DFT results

With HSE06@PBE, we obtain for AlZr2NbO8 in I-4, no. 82 a calculated smallest direct gap of 5.194 eV. Calculations on LuBa2Cu3O6 in P4/mmm (+2% biaxial strain in the (110) plane) with PET-OMat-S (machine-learned potential) yield an energy relative to the unstrained cell of 6.240 meV/atom and a mean in-plane stress, positive in tension of 3.221 GPa. With MACE-MPA-0 (machine-learned potential), we obtain for Mg5Zn2O7 in R-3m, no. 166 a formation energy of -2.4 eV per atom. With LDA, we obtain for WMo3S8 in P-6m2 (+1.5% uniaxial strain along [11-20], other dimensions held) (remark: doubtful) a mean electron effective mass of 0.63 electron masses.